Computed values

Crystal, Case, Theory, Remark, Breaking Mo-Cl bond distance at the TS [Å], "Absolute value of the transition-state imaginary frequency, frozen slab [cm^-1]", "q_ads(TS), net Bader charge [e]", "ZPE correction to Ea,fwd [eV]"
the reaction MoCl5* → MoCl4* + Cl* on Si-terminated Mo3Si(110) precovered with 5.9 CH3 per nm², 1.35 nm² cell, rev-vdW-DF2, "the layer rearranges into a higher form than its reference, and a lower one may exist", 3.53, 39, -1.35, -0.02